At the B1WC level, FeLaSr₂O₆ (space group Fm-3m) (remark: not the ground state) shows a magnetization M of 0.30 Bohr magnetons per atom. At the HISS level, the (10-10) facet of Al₃FeLa₃Si₂ (space group P-62m) (slab thickness = 6.1 Å) shows a magnetization M of 0.28 Bohr magnetons per atom. According to DFT (r2SCAN), VTiO₃ (space group P2₁/m) has a magnetization M of 0.06 Bohr magnetons per atom. According to DFT (r2SCAN), Ni₄FeMn₅ (space group P4/m) has a magnetization M of 2.46 Bohr magnetons per atom.